Calculated properties

rSCAN gives monoclinic MgCd$_2$In$_2$SiO$_8$ (Cm) (remark: doubtful) a hole effective mass m$_h$* harmonically averaged over directions of 7.412 m_e.
GGA-PBEsol predicts that rhombohedral BaSrLaRuO$_6$ (R3) (remark: doubtful: the gap is so narrow that the bands may be inverted) has a hole effective mass m$_h$* harmonically averaged over directions of 2.796 m_e.
r2SCAN+rVV10 predicts that monoclinic SnPbGe$_2$Se$_4$ (Pm) has a hole effective mass m$_h$* harmonically averaged over directions of 0.379 m_e.
BLYP predicts that monoclinic In$_2$Sc$_5$N$_7$ (indium scandium nitride) (C2/m) has a hole effective mass m$_h$* harmonically averaged over directions of 0.882 m_e.